{"compound": "(Sc, F) co-substituted perovskite SrTiO3 (1 Sc on Ti sites and 1 F on O sites per 4 formula units)", "system": "lowest-energy configuration found, zero stress, space group P1, pseudocubic axes with a ≤ b ≤ c", "method": "PBEsol on r2SCAN+rVV10 geometries", "remark": "not checked against measurements", "mean Z*aa(F) [e]": -1.20, "average Z*bb(F) [e]": -2.28, "mean fluorine Born dynamical charge along c [e]": -1.45}
{"compound": "(Sc, F) co-substituted perovskite SrHfO3 (1 Sc on Hf sites and 1 F on O sites per 8 formula units)", "system": "lowest-energy configuration found, zero stress, space group P1, pseudocubic axes with a ≤ b ≤ c", "method": "PBEsol on r2SCAN+rVV10 geometries", "remark": "not checked against measurements", "mean Z*aa(F) [e]": -1.28, "average Z*bb(F) [e]": -2.34, "mean fluorine Born dynamical charge along c [e]": -1.20}